Crystal	Symmetry	System	Functional	Remark	Result
In2Si2O7 (indium pyrosilicate)	C2/m	hydrogen interstitial (H_i)	DD-RSH-CAM	-	trap level Et − Ev (+/-) 6.10 eV; trap depth Ec − Et (+/-) 0.42 eV
AlN (aluminium nitride)	-	calcium–lithium complex (Ca_Al–Li_Al)	r²SCAN	the host may rearrange around Ca_Al–Li_Al(+1)	trap level Et − Ev (+/0) 0.17 eV
Dy2OS2	Pnma	F on S's site, site 4c at 0.4 0.25 0.01	HSE	further charges may be stable; 4f levels left out	trap level Et − Ev (+/0) 3.10 eV; trap depth Ec − Et (+/0) 0.03 eV
CdMoTeO6 (cadmium telluromolybdate)	P-421m	interstitial oxygen (O_i)	r²SCAN+rVV10 with HSE06 band edges	-	trap level Et − Ev (2+/+) 1.08 eV; trap depth Ec − Et (2+/+) 3.24 eV; trap level Et − Ev (+/0) 1.30 eV; trap depth Ec − Et (+/0) 3.02 eV; trap level Et − Ev (0/2-) 2.13 eV; trap depth Ec − Et (0/2-) 2.19 eV
strontium lanthanum indium oxide (SrLaInO4)	Pca21	indium vacancy (V_In)	HSE	-	trap level Et − Ev (+/-) 1.23 eV; trap depth Ec − Et (+/-) 3.08 eV; trap level Et − Ev (-/3-) 1.40 eV; trap depth Ec − Et (-/3-) 2.91 eV
niobium sulfide (Nb2S9)	P-1	chlorine at the sulfur position (Cl_S), 2i site at (0.4, 0.09, 0.21)	HSE	-	trap level Et − Ev (0/-) 0.63 eV; trap depth Ec − Et (0/-) 1.41 eV
CdZn3Se4	Amm2	Se on Zn's site, site 4e at 0.5 0.25 0.25	r²SCAN+rVV10 with HSE06 band edges	further charges may be stable	trap level Et − Ev (2+/+) 0.10 eV; trap depth Ec − Et (2+/+) 1.93 eV; trap level Et − Ev (+/0) 0.40 eV; trap depth Ec − Et (+/0) 1.63 eV; trap level Et − Ev (0/2-) 1.57 eV; trap depth Ec − Et (0/2-) 0.46 eV
tetragonal barium metatitanate	P4mm	ruthenium at the barium position (Ru_Ba)	DD-RSH-CAM	further charges may be stable; By its imaginary polar vibration the perfect crystal would distort at 0 K, and these numbers are for the undistorted form	trap level Et − Ev (4+/2+) 1.20 eV; trap depth Ec − Et (4+/2+) 3.14 eV; trap level Et − Ev (2+/+) 2.45 eV; trap depth Ec − Et (2+/+) 1.89 eV; trap level Et − Ev (+/0) 2.80 eV; trap depth Ec − Et (+/0) 1.54 eV
rubidium dysprosium sulfide (RbDyS2)	R-3m	fluorine at the sulfur position (F_S)	HSE	4f levels left out	trap level Et − Ev (+/0) 3.13 eV; trap depth Ec − Et (+/0) 0.06 eV
kiddcreekite (Cu6SnWS8)	-	tungsten antisite on the tin site (W_Sn)	HSE	further charges may be stable	trap level Et − Ev (2+/+) 0.26 eV; trap depth Ec − Et (2+/+) 1.35 eV; trap level Et − Ev (+/0) 0.78 eV; trap depth Ec − Et (+/0) 0.83 eV
ordered Hg0.5Cd0.5S	Pna21	lanthanum at the mercury position (La_Hg)	r²SCAN+rVV10 with HSE06 band edges	-	trap level Et − Ev (+/0) 1.31 eV; trap depth Ec − Et (+/0) 0.01 eV
Zr3O3N2	Cmcm	chlorine at the oxygen position (Cl_O), crystallographic site 8f, atomic coordinates (0, 0.04, 0.12)	HSE	-	trap level Et − Ev (+/0) 3.57 eV; trap depth Ec − Et (+/0) 0.51 eV; trap level Et − Ev (0/-) 3.78 eV; trap depth Ec − Et (0/-) 0.30 eV
calcium zirconium vanadium oxide (CaZrV2O8)	I-4m2	zirconium vacancy (Vac_Zr)	r²SCAN with HSE06 band edges	further charges may be stable	trap level Et − Ev (2+/+) 0.61 eV; trap depth Ec − Et (2+/+) 3.37 eV; trap level Et − Ev (+/0) 1.11 eV; trap depth Ec − Et (+/0) 2.87 eV; trap level Et − Ev (0/-) 1.47 eV; trap depth Ec − Et (0/-) 2.51 eV
lithium tantalum oxide (LiTa3O8)	C2/c	chlorine at the oxygen position (Cl_O), crystallographic site 8f, atomic coordinates (0.15, 0.05, 0.06)	r²SCAN with HSE06 band edges	-	trap level Et − Ev (+/0) 4.50 eV; trap depth Ec − Et (+/0) 0.44 eV
BaNdGaO4	P212121	F on O's site, site 4a at 0.24 0.45 0.3	r²SCAN with HSE06 band edges	further charges may be stable; 4f levels left out	trap level Et − Ev (+/-) 4.20 eV; trap depth Ec − Et (+/-) 1.28 eV
potassium lithium gallium fluoride (K2LiGaF6)	Fm-3m	potassium antisite on the lithium site (K_Li)	r²SCAN with HSE06 band edges	further charges may be stable	trap level Et − Ev (+/0) 2.15 eV; trap depth Ec − Et (+/0) 6.88 eV